At the HSE06 level, Rb2Ti(IO3)6 in R-3 shows a theoretical smallest direct gap of 4.16 eV, a bandgap calculated with spin–orbit coupling (SOC) of 3.98 eV and a theoretical minimum direct band gap with spin-orbit coupling of 4.14 eV.
At the HSE06 level, Ba2InAlO5 in Imma shows a theoretical smallest direct gap of 3.25 eV and a bandgap calculated with spin–orbit coupling (SOC) of 3.25 eV.
According to HSE06, Be3(AsO4)2 in C2/c has a theoretical smallest direct gap of 6.54 eV and a bandgap calculated with spin–orbit coupling (SOC) of 6.43 eV.
At the HSE06 level, BaBe8As6 in R-3 shows a theoretical smallest direct gap of 1.52 eV, a bandgap calculated with spin–orbit coupling (SOC) of 0.74 eV and a theoretical minimum direct band gap with spin-orbit coupling of 1.51 eV.